Computed values

Ni7O8 (space group #225) / r2SCAN+U+rVV10 / bulk modulus: 196 GPa
MgZn2Te3 (space group Cc), neutral Zn vacancy / r2SCAN+rVV10 / change of the net moment by a vacancy: 0.00 μB
Sr24W7TeO48 (space group #2) / r2SCANh / volume: 14.2 Å³ per atom
(100) Ba2Y2O5 surface (space group #12) / r2SCAN / ionization energy: 3.50 eV
Na2UTiO6 (space group #14) / HSEsol / volume: 11.8 Å³ per atom
HfSi (space group Cmcm) / r2SCAN / density: 10.17 g/cm³ / energy above competing phases: -81 meV/atom / cohesive energy: 6.37 eV/atom / states at Fermi level: 0.22 per eV per atom; vs measured: HfSi (FeB type, Pnma): density = 10.27 g/cm³
CsYZnTe3 (space group Cmcm), (010) surface / r2SCAN+rVV10 / ionization energy: 2.90 eV
Rh17S15 (space group #221), interstitial C atom / r2SCAN / binding energy of one added C atom: -2.39 eV / volume that one added C atom takes up: 12.1 Å³ / change of the cell's net moment with one C atom added: 0.00 μB